Compound & System & Functional & Remark & Result \\
\hline
wurtzite-type Zn0.67Mg0.33O with strontium substituted on 4.17% of the cation sites & stress-free, one quasi-random Zn30Mg16Sr2O48 cell & r²SCAN+rVV10 & - & mean Born effective charge of Zn (perpendicular to c) 2.01 e; mean Born effective charge of Zn (along c) 2.05 e; mean Born effective charge of Mg (perpendicular to c) 1.89 e; mean Born effective charge of Mg (along c) 1.97 e; mean Born effective charge of Sr (perpendicular to c) 2.34 e; mean Born effective charge of Sr (along c) 2.39 e \\
bare NiSi(010), in the setting Pnma, whose b is the shortest axis & surface Si atom (bonded to 4 Ni and Si, and to O of the adsorbate; 0.1 Å below the adsorbate-free surface's top heavy atom; one of 2 alike) beside intact adsorbed hexafluoroacetylacetone (enol), coverage 0.89 per nm² & PBEsol ΔSCF on r²SCAN+rVV10 geometries & its lab check passed, but had no case like this; the thin slab distorts; the surface is metastable, as it has a lower form & core-level Si 2p3/2 binding energy (from the Fermi level, calibrated to one measured line) 100.18 eV; core-level Si 2p3/2 binding-energy shift (relative to the substrate's own line) 0.42 eV \\